Calculated properties

Formula  Case  Functional  Remark  Result
single Mo adatom on clean GaN(10-10)  -  transition-state theory on HSE06//r²SCAN+rVV10 with r²SCAN+rVV10's prefactor  the same calculation in r2SCAN+rVV10 missed its lab check on barriers; the adatom is metastable, as it's lower once it enters or rearranges the surface; assumes that the spin changes freely along the path  single-path hopping rate in the second most favourable direction at 25 °C 4.8e-11 s⁻¹; single-path hopping rate in the second most favourable direction at 100 °C 3e-06 s⁻¹; single-path hopping rate in the second most favourable direction at 250 °C 0.87 s⁻¹; single-path hopping rate in the second most favourable direction at 400 °C 930 s⁻¹
a-SiN:H with 20 at.% H (Si44N62H26 model)  reaction Si-H + NH3 → Si-NH2 + H2 of one molecule with one Si-H bond, at one 1.46 Å bond picked as typical, with the attacked Si bonded to 1 H and 3 N, and the leaving H to 1 Si, with the molecule beside it, before it reacts  r²SCAN+rVV10  the glass is a bond-switching model  d(Si–H) between the attacked and leaving atoms 1.47 Å; r(Si_attacked–N_molecule) 3.41 Å; N–H distance (N from the molecule, H the transferred atom) 1.02 Å; separation between the leaving and transferred hydrogen atoms 2.93 Å
Ca-for-Al substitution at the (11-20) 180° domain wall of wurtzite-structure AlN  the armchair inversion boundary, charge -1, one defect per 107 Å² of wall, wall moving held flat  LDA on r²SCAN+rVV10 geometries  not checked against measurements; uncorrected for its images' field, which can attract the wall  energy barrier for the domain wall to step through the defect in the easier direction 1.742 eV; activation energy for the domain wall to step through the defect (harder direction) 1.742 eV; overall migration barrier of the domain wall past the defect in the easier direction 2.076 eV; largest overall uphill energy for the domain wall to get past the defect, harder of the two directions 2.076 eV
the gas-phase dissociation BHCl⁺ → BCl⁺ + H  -  ωB97M-V//ωB97X-D3(BJ)  not checked against measurements  fragmentation energy at 0 K 5.10 eV